{"formula": "Cd5SSeTe3", "sg": "R3m", "case": "R3m order with 21% unlike pairs", "xc": "DFT-HSE06", "remark": "doubtful: it includes the strain energy of another functional's geometry", "energy relative to the R3m order with 14% unlike pairs [meV/atom]": 0.600}